{"compound": "Bi2 Br2 Pd5 Te6", "space_group": "P3̄m1", "method": "r2SCAN+rVV10", "bulk elastic modulus [GPa]": 49}
{"compound": "Al3 Mg1 Nb2 Sc1", "space_group": "P6̄m2", "method": "r²SCAN", "E_form [eV/atom]": -0.3}
{"compound": "Mg3 Ni1 O48 P16 V4(100) slab", "space_group": "P2", "method": "r2SCAN+U", "E_surf [J/m^2]": 1.0}
{"compound": "ThTe4", "space_group": "P4/nbm", "system": "(001) surface", "method": "r²SCAN", "E_surf [J/m^2]": 0.0}